Simulation summary

With RPBE//r2SCAN+rVV10, we obtain for the reaction Si* + H(Me2amd)(g) → Si(Me2amd)* + H* (on O) (Me2amd = N,N'-dimethylacetamidinate) at a top Si atom (originally bonded to 4 O) on amorphous SiO₂ with 1.4 free OH per nm² (1.45 nm² surface cell) (remark: not checked against measurements; a state may be metastable; one patch of a glass that a learned potential made; the site is in a strained three-membered ring; the surface is metastable, as it has a lower form) a reaction energy of ligand uptake of 0.17 eV.

With rev-vdW-DF2//r2SCAN+rVV10, we obtain for the reaction Zr* + TMEDA(g) → Zr(TMEDA)* (TMEDA = tetramethylethylenediamine) at a top Zr atom (originally bonded to 6 F) on ZrF₄ (β polymorph), (1̄11) surface (1.80 nm² surface cell) (remark: not checked against measurements) a reaction energy of ligand uptake of -1.45 eV.

With RPBE//r2SCAN+rVV10, we obtain for the reaction Hf* + Hacnac(g) → Hf(acnac)* + H* (on O) (acnac = 4-iminopent-2-en-2-olate) at a top Hf atom (originally bonded to 6 O) on bare m-HfO₂(1̄11) surface (1.31 nm² surface cell) (remark: not checked against measurements) a reaction energy of ligand uptake of -0.53 eV.

With HSE06-D3(BJ)//r2SCAN+rVV10, we obtain for the reaction InCl3* + NH3(g) → InCl3(NH3)* at a top In atom (originally bonded to 5 O) on (111)-oriented bixbyite In₂O₃ with a clean surface (1.78 nm² surface cell) (remark: not checked against measurements; a state may be metastable; the last uptake includes an O atom's return to its site) a reaction energy of ligand uptake of -1.14 eV.

Calculations on the reaction Ni(hfac)* + Hhfac(g) → Ni(hfac)2* + H* (on O) at a top Ni atom (originally bonded to 5 O) on bare NiO(100) (1.38 nm² cell) with r2SCAN+rVV10 (remark: not checked against measurements; crowded by its periodic images) yield a reaction energy of ligand uptake of -1.53 eV.

Calculations on the reaction ZrBr2* + F* + HBr(g) → ZrBr3* + HF(g) at a top Zr atom (originally bonded to already come out onto the surface, 6.4 Å from its site, and has 6 F) on fluorine-terminated m-ZrO₂(1̄11) with a F surface density of 18.0 nm⁻² (1.33 nm² supercell with the surface rebuilt) with HSE06-D3(BJ)//r2SCAN+rVV10 (remark: not checked against measurements; a state may be metastable; the surface has many rebuilt forms, and lower ones may exist; the surface is metastable, as it has a lower form) yield a reaction energy of ligand uptake of 0.11 eV.

With HSE06-D3(BJ)//r2SCAN+rVV10, we obtain for the reaction Mg* + F* + HCOOH(g) → Mg(HCOO)* + HF(g) at a top Mg atom (originally bonded to 5 F) on (110) MgF₂ surface (1.58 nm² surface cell) (remark: not checked against measurements) a reaction energy of ligand uptake of -0.38 eV.

Calculations on the reaction Zn* + F* + Hacac(g) → Zn(acac)* + HF(g) at the added Zn atom (originally bonded to 5 F) on ZnF2(110) with one added ZnF2 unit (1.65 nm² cell) with rev-vdW-DF2//r2SCAN+rVV10 (remark: not checked against measurements) yield a reaction energy of ligand uptake of -0.84 eV.